Simulation summary

DFT (LDA) run on TiSi₃C₄ (P3m1, #156), -3% uniaxial strain along [11-20] (remark: doubtful) finished: hole effective mass (harmonic mean over directions) = 0.799 m0
DFT (r2SCAN) run on Mg-In compound Mg₅In (R32, #155) finished: crystallographic density D_x = 2.926 g/cc, average distance from each atom to its closest neighbor = 3.144 Å, length of lattice vector a = 5.448 Å, c-axis length = 15.65 Å, average of the 12 shortest interatomic distances from the In site = 3.162 Å
DFT (PBE) run on CsKH6SnO6 (R3) (remark: doubtful) finished: hole effective mass (harmonic mean over directions) = 3.724 m0
rev-vdW-DF2 run on TeI₂ (P4₂/mnm, #136) finished: cell volume per atom = 47 A^3/atom
PET-OMat-S (machine-learned potential) run on In-Al-Bi compound InAl₂Bi₃ (P3m1, #156) finished: formation energy per atom = 0.1 eV/atom
DFT (PBE) run on thortveitite-type Mg₂As₂O₇, +1% biaxial strain in the (001) plane finished: maximum first-shell Mg–neighbour separation r_max = 2.248 Å, (001) out-of-plane strain = -0.865 %
GLLB-SC run on GeSiO4 (Fmmm), at 12 GPa (remark: doubtful) finished: hole effective mass (harmonic mean over directions) = 2.598 m0
SevenNet-l3i5 (machine-learned potential) run on ordered In₀.₇₅Al₀.₂₅ (I4/mmm, #139) (remark: doubtful: it relaxed to a cell whose proportions differ from the given one's by over 8%) finished: cell volume per atom = 25 A^3/atom